CoPd₆Cu (space group Fm-3m), (100) slab / r2SCAN / surface energy per unit area 1.71 J/m²
Ca8Y (space group I4/mmm), (411) surface / r2SCAN / surface energy per unit area 0.54 J/m²